Relaxed structures from a DFT study of Si on Hf's site next to Si on Hf's site in HfZrO4 (Pc); polar orthorhombic phase, Hf and Zr in alternate (001) planes

They can include metastable forms, forms that only their symmetry keeps from distorting, and reference structures, such as a clean host or a free molecule. Many lattices were held, and may come from another functional. Learned potentials proposed many of the starting structures, and made any amorphous part.

A supercell with the defect (14 Hf, 64 O, 2 Si and 16 Zr atoms), relaxed in r2SCAN:
96
Lattice="10.5309 0 -0.0159 -0.0154 5.0511 10.1562 5.2654 -10.1022 -0.008" pbc="T T T"
Hf 10.674 -8.957 0.044
Hf 8.064 -6.253 0.029
Hf 5.445 -3.84 -0.005
Hf 2.791 -1.21 0.002
Hf 8.031 -1.135 0.003
O 6.689 -5.193 1.236
O 11.956 -5.232 1.199
O 4.048 -4.885 1.194
O 1.389 -0.216 1.212
O 9.276 0.212 1.227
O 9.332 -4.866 1.25
O 6.649 -0.182 1.357
O 4.02 0.214 1.369
O 5.957 -7.855 1.68
O 11.196 -7.858 1.744
O 13.825 -7.225 1.745
O 3.339 -2.232 1.743
O 8.544 -2.21 1.721
O 5.911 -2.854 1.81
O 11.217 -2.884 1.783
O 8.56 -7.213 1.855
Zr 5.083 -6.237 2.499
Zr 10.338 -6.224 2.522
Zr 7.703 -3.865 2.519
Zr 12.987 -3.853 2.486
Zr 10.261 -1.192 2.484
Zr 2.362 1.115 2.601
Zr 7.607 1.248 2.605
Zr 4.97 -1.152 2.707
O 11.243 0.17 3.55
O 6.458 -5.229 3.802
O 11.739 -5.163 3.816
O 9.095 -4.922 3.831
O 3.829 -4.843 3.802
O 3.193 -0.353 3.809
O 8.712 0.023 3.802
O 5.862 0.294 3.93
O 14.986 -7.289 4.247
O 7.059 -2.748 4.252
O 9.78 -2.262 4.314
O 7.148 -7.876 4.377
O 12.319 -7.837 4.424
O 9.822 -7.425 4.424
O 12.457 -2.678 4.418
O 4.435 -2.205 4.49
Hf 8.099 -6.26 5.087
Hf 13.335 -6.19 5.073
Hf 5.436 -3.896 5.074
Hf 10.734 -3.849 5.1
Si 2.863 -1.424 5.096
Hf 10.662 1.228 5.098
Hf 8.102 -1.301 5.19
Si 5.524 1.478 5.155
O 1.72 -0.285 5.987
O 4.372 0.457 6.127
O 6.715 -5.252 6.317
O 14.632 -4.87 6.334
O 9.465 0.081 6.342
O 12.042 -5.193 6.371
O 9.393 -4.882 6.35
O 6.845 -0.198 6.368
O 3.33 -2.032 6.687
O 6.012 2.218 6.684
O 6.019 -2.843 6.821
O 8.682 2.811 6.791
O 11.273 -2.889 6.89
O 8.679 -2.276 6.912
O 0.768 2.105 6.905
O 3.348 2.925 6.923
Zr 5.182 -1.069 7.45
Zr 2.597 1.114 7.402
Zr 15.658 -6.283 7.615
Zr 10.421 -6.245 7.625
Zr 7.735 -3.917 7.642
Zr 13.068 -3.778 7.625
Zr 7.792 1.167 7.617
Zr 10.418 -1.253 7.67
O 11.811 -0.177 8.766
O 3.882 0.189 8.768
O 6.46 -5.232 8.867
O 11.748 -5.199 8.921
O 9.114 -4.87 8.933
O 14.362 -4.905 8.855
O 6.474 -0.171 8.878
O 9.125 0.161 8.894
O 4.461 -2.248 9.247
O 7.124 2.249 9.322
O 7.156 -2.858 9.402
O 12.392 -2.829 9.39
O 1.903 2.189 9.41
O 9.766 2.839 9.405
O 4.544 2.866 9.402
O 9.793 -2.201 9.46
Hf 5.397 -3.866 10.122
Hf 13.352 -1.164 10.07
Hf 10.732 1.176 10.101

A supercell with the defect (14 Hf, 64 O, 2 Si and 16 Zr atoms), relaxed in HSE06:
96
Lattice="10.5309 0 -0.0159 -0.0154 5.0511 10.1562 5.2654 -10.1022 -0.008" pbc="T T T"
Hf 8.057 -6.26 0.049
Hf 5.446 -3.83 0.014
Hf 2.786 -1.219 0.006
Hf 8.028 -1.135 0.005
Hf 10.67 -8.956 0.052
O 6.702 -5.179 1.247
O 11.971 -5.214 1.207
O 4.062 -4.897 1.199
O 1.395 -0.204 1.209
O 9.286 0.195 1.215
O 9.346 -4.882 1.257
O 6.654 -0.165 1.356
O 4.022 0.206 1.369
O 5.961 -7.841 1.667
O 11.2 -7.844 1.737
O 13.833 -7.238 1.736
O 3.345 -2.242 1.735
O 8.552 -2.224 1.706
O 8.567 -7.228 1.85
O 11.223 -2.866 1.774
O 5.92 -2.836 1.807
Zr 5.079 -6.241 2.511
Zr 10.334 -6.226 2.536
Zr 7.702 -3.858 2.535
Zr 12.981 -3.845 2.5
Zr 10.25 -1.189 2.484
Zr 2.351 1.111 2.596
Zr 7.599 1.255 2.612
Zr 4.963 -1.145 2.707
O 11.232 0.179 3.545
O 6.431 -5.21 3.802
O 11.717 -5.144 3.818
O 3.806 -4.86 3.802
O 9.07 -4.941 3.827
O 3.196 -0.353 3.797
O 8.686 -0.008 3.775
O 5.857 0.302 3.93
O 14.982 -7.303 4.242
O 7.065 -2.747 4.256
O 9.776 -2.275 4.298
O 7.146 -7.863 4.352
O 12.316 -7.827 4.405
O 9.822 -7.424 4.424
O 12.457 -2.667 4.412
O 4.435 -2.21 4.464
Hf 8.1 -6.266 5.1
Hf 13.334 -6.197 5.087
Hf 5.434 -3.886 5.084
Hf 10.738 -3.837 5.118
Si 2.871 -1.419 5.09
Hf 10.684 1.236 5.105
Hf 8.111 -1.304 5.196
Si 5.521 1.482 5.157
O 1.763 -0.261 5.981
O 4.397 0.454 6.14
O 6.729 -5.239 6.321
O 14.647 -4.882 6.336
O 9.491 0.064 6.335
O 12.057 -5.177 6.377
O 9.41 -4.895 6.353
O 6.867 -0.203 6.389
O 3.347 -2.043 6.668
O 6.027 2.232 6.671
O 6.027 -2.831 6.814
O 8.693 2.795 6.785
O 11.287 -2.869 6.887
O 8.695 -2.299 6.9
O 0.788 2.124 6.89
O 3.362 2.91 6.917
Zr 2.598 1.113 7.41
Zr 5.186 -1.066 7.458
Zr 15.653 -6.284 7.619
Zr 10.42 -6.25 7.632
Zr 7.731 -3.915 7.649
Zr 13.068 -3.767 7.632
Zr 7.788 1.169 7.631
Zr 10.4 -1.263 7.695
O 14.347 -4.914 8.848
O 11.79 -0.168 8.767
O 3.862 0.17 8.765
O 6.444 -5.221 8.863
O 11.735 -5.191 8.923
O 9.101 -4.883 8.931
O 6.454 -0.152 8.886
O 9.104 0.146 8.896
O 4.449 -2.259 9.232
O 7.113 2.262 9.308
O 7.146 -2.847 9.388
O 12.382 -2.817 9.376
O 1.893 2.196 9.402
O 9.758 2.826 9.384
O 4.536 2.855 9.391
O 9.776 -2.214 9.456
Hf 5.393 -3.86 10.122
Hf 13.35 -1.167 10.08
Hf 10.732 1.182 10.113

A supercell with the defect (14 Hf, 64 O, 2 Si and 16 Zr atoms), relaxed in PBEsol:
96
Lattice="10.5309 0 -0.0159 -0.0154 5.0511 10.1562 5.2654 -10.1022 -0.008" pbc="T T T"
Hf 10.675 -8.958 0.04
Hf 8.068 -6.255 0.027
Hf 2.79 -1.209 -0.001
Hf 8.034 -1.137 0.001
O 6.684 -5.198 1.236
O 11.951 -5.235 1.207
O 4.044 -4.884 1.199
O 1.382 -0.218 1.215
O 9.27 0.213 1.233
O 9.328 -4.865 1.257
O 6.644 -0.186 1.356
O 4.014 0.214 1.366
O 5.956 -7.857 1.683
O 11.197 -7.86 1.745
O 13.825 -7.227 1.75
O 3.338 -2.234 1.74
O 8.544 -2.21 1.725
O 5.913 -2.857 1.811
O 11.219 -2.882 1.782
O 8.564 -7.215 1.853
Zr 5.08 -6.234 2.495
Zr 10.337 -6.225 2.522
Zr 7.701 -3.872 2.515
Zr 12.984 -3.857 2.484
Zr 10.258 -1.19 2.482
Zr 2.357 1.114 2.595
Zr 7.604 1.24 2.6
Zr 4.966 -1.152 2.693
O 11.249 0.164 3.553
O 6.462 -5.234 3.801
O 11.744 -5.17 3.816
O 9.099 -4.921 3.831
O 3.833 -4.839 3.802
O 3.196 -0.348 3.796
O 8.72 0.028 3.807
O 5.866 0.285 3.909
O 14.992 -7.279 4.248
O 7.07 -2.763 4.253
O 9.785 -2.254 4.315
O 7.15 -7.883 4.373
O 12.331 -7.851 4.432
O 9.831 -7.418 4.427
O 12.462 -2.69 4.416
O 4.446 -2.196 4.488
Hf 8.104 -6.265 5.084
Hf 13.338 -6.186 5.07
Hf 5.441 -3.898 5.07
Hf 10.737 -3.849 5.096
Si 2.876 -1.421 5.099
Hf 10.659 1.23 5.096
Hf 8.1 -1.303 5.19
Si 5.543 1.465 5.162
O 1.715 -0.281 6
O 4.357 0.439 6.13
O 6.71 -5.253 6.321
O 14.629 -4.869 6.339
O 6.827 -0.173 6.347
O 12.036 -5.195 6.375
O 9.386 -4.874 6.356
O 9.456 0.088 6.353
O 3.334 -2.042 6.701
O 6.008 2.219 6.704
O 6.026 -2.836 6.818
O 8.681 2.814 6.796
O 11.272 -2.887 6.888
O 8.676 -2.267 6.918
O 0.769 2.109 6.905
O 3.351 2.92 6.921
Zr 2.59 1.114 7.406
Zr 5.178 -1.067 7.451
Zr 15.654 -6.28 7.612
Zr 10.412 -6.239 7.621
Zr 7.731 -3.918 7.637
Zr 13.06 -3.784 7.622
Zr 7.791 1.167 7.615
Zr 10.417 -1.247 7.667
O 11.812 -0.179 8.773
O 3.882 0.191 8.772
O 6.461 -5.232 8.867
O 11.749 -5.204 8.92
O 9.113 -4.868 8.931
O 14.364 -4.901 8.857
O 6.477 -0.174 8.87
O 9.126 0.164 8.898
O 4.468 -2.238 9.251
O 7.131 2.239 9.327
O 7.158 -2.863 9.401
O 12.396 -2.837 9.389
O 1.906 2.185 9.402
O 9.769 2.845 9.404
O 4.547 2.872 9.401
O 9.798 -2.197 9.455
Hf 5.398 -3.866 10.12
Hf 13.353 -1.166 10.07
Hf 5.431 1.211 10.146
Hf 10.733 1.176 10.101

A supercell with the defect (14 Hf, 64 O, 2 Si and 16 Zr atoms), relaxed in RPBE:
96
Lattice="10.5309 0 -0.0159 -0.0154 5.0511 10.1562 5.2654 -10.1022 -0.008" pbc="T T T"
Hf 10.679 -8.956 0.033
Hf 8.077 -6.256 0.01
Hf 8.037 -1.138 0.001
O 6.676 -5.212 1.22
O 11.942 -5.249 1.198
O 4.036 -4.875 1.19
O 9.32 -4.855 1.249
O 1.377 -0.233 1.213
O 9.261 0.23 1.239
O 6.638 -0.203 1.357
O 4.011 0.222 1.366
O 5.955 -7.865 1.699
O 8.536 -2.201 1.745
O 11.195 -7.867 1.755
O 13.819 -7.216 1.771
O 5.903 -2.872 1.824
O 11.211 -2.898 1.804
O 3.333 -2.23 1.75
O 8.558 -7.205 1.87
Zr 5.086 -6.233 2.485
Zr 10.342 -6.226 2.514
Zr 7.704 -3.88 2.501
Zr 12.989 -3.861 2.473
Zr 10.266 -1.194 2.477
Zr 2.367 1.111 2.599
Zr 7.609 1.236 2.594
Zr 4.969 -1.157 2.695
O 11.257 0.151 3.553
O 6.481 -5.255 3.791
O 11.757 -5.186 3.808
O 9.116 -4.905 3.826
O 3.848 -4.821 3.793
O 3.194 -0.349 3.805
O 8.735 0.053 3.817
O 5.871 0.274 3.906
O 15.005 -7.261 4.261
O 7.071 -2.769 4.25
O 9.792 -2.233 4.334
O 7.162 -7.905 4.398
O 9.843 -7.429 4.435
O 12.47 -2.693 4.427
O 12.343 -7.873 4.459
O 4.455 -2.18 4.519
Hf 8.109 -6.268 5.074
Hf 13.336 -6.186 5.061
Hf 5.441 -3.904 5.061
Hf 10.736 -3.849 5.083
Si 2.873 -1.42 5.107
Hf 10.646 1.223 5.085
Hf 8.084 -1.294 5.177
Si 5.55 1.445 5.172
O 12.207 -0.31 5.987
O 4.326 0.437 6.108
O 6.697 -5.265 6.311
O 9.369 -4.86 6.347
O 14.614 -4.855 6.334
O 6.792 -0.149 6.307
O 9.428 0.107 6.349
O 12.018 -5.209 6.367
O 3.315 -2.032 6.723
O 5.987 2.205 6.728
O 6.015 -2.845 6.832
O 8.662 2.832 6.82
O 11.251 -2.906 6.908
O 8.649 -2.236 6.934
O 0.746 2.088 6.926
O 3.33 2.935 6.942
Zr 5.172 -1.071 7.438
Zr 2.588 1.111 7.393
Zr 15.657 -6.279 7.606
Zr 10.41 -6.234 7.614
Zr 7.735 -3.918 7.628
Zr 13.057 -3.796 7.616
Zr 10.428 -1.231 7.636
Zr 7.791 1.164 7.602
O 6.496 -0.196 8.848
O 11.829 -0.195 8.758
O 3.898 0.21 8.759
O 6.475 -5.246 8.859
O 11.76 -5.218 8.91
O 9.124 -4.852 8.923
O 14.376 -4.888 8.852
O 9.144 0.182 8.886
O 4.492 -2.219 9.269
O 7.152 2.218 9.345
O 7.178 -2.882 9.417
O 12.422 -2.861 9.41
O 1.926 2.166 9.416
O 4.567 2.889 9.415
O 9.791 2.866 9.43
O 9.824 -2.178 9.459
Hf 5.403 -3.868 10.119
Hf 13.357 -1.167 10.063
Hf 5.434 1.205 10.132
Hf 10.735 1.173 10.092
Hf 2.779 3.843 10.148
